DFT results

LiSn2I5 (space group C2), +2% uniaxial strain along [100], other dimensions held / r2SCAN / mean distance to the nearest neighbour 2.993 Å / shortest distance from I to its first shell of neighbours 2.889 Å / longest distance from I to its first shell of neighbours 3.456 Å
monoclinic Ge$_3$S$_2$Sn$_3$Te$_4$ (space group Cm) / PBEsol (remark: doubtful: the cells may differ in a second way, such as a distortion that only some of them made, so their differences needn't come from the stated change) / mean distance to the nearest neighbour 2.742 Å / lattice constant a 22.15 Å / lattice constant c 7.237 Å
trigonal CN$_4$Ta$_3$Zr$_2$ (space group P3m1), in the Ta$_3$Nb$_2$CN$_4$ lattice / r2SCAN / mean distance to the nearest neighbour 2.203 Å / mean distance from the Zr site to its 6 nearest neighbours 2.292 Å
rhombohedral BeCd$_2$Se$_4$Zn (space group R3m), in the BeCd$_2$ZnS$_4$ lattice / r2SCAN / mean distance to the nearest neighbour 2.333 Å / mean distance from the Se site to its first shell of neighbours 2.378 Å
monoclinic Cd$_2$MgO$_3$SZn (space group Pm), [010] axis strained by +1.6%, remaining dimensions unchanged / HSE06 / mean distance to the nearest neighbour 2.088 Å / shortest distance from Mg to its first shell of neighbours 1.998 Å / longest distance from Mg to its first shell of neighbours 2.098 Å
rubidium lithium rhodium bromide Rb₂LiRhBr₆ (space group #164), [11-20] axis strained by +3%, remaining dimensions unchanged / r2SCAN / mean distance to the nearest neighbour 2.744 Å / shortest distance from Rb to its first shell of neighbours 3.591 Å / longest distance from Rb to its first shell of neighbours 3.804 Å
rhombohedral bismuth (space group R$\bar{3}$m), [1$\bar{1}$00] axis strained by +3%, remaining dimensions unchanged / r2SCAN / mean distance to the nearest neighbour 3.090 Å / shortest distance from Bi to its first shell of neighbours 3.090 Å / longest distance from Bi to its first shell of neighbours 3.732 Å
orthorhombic Al$_4$CaNi$_2$Sc (space group Amm2), in the YScNi$_2$Al$_4$ lattice / r2SCAN / mean distance to the nearest neighbour 2.486 Å / mean distance from the Ca site to its 13 nearest neighbours 3.080 Å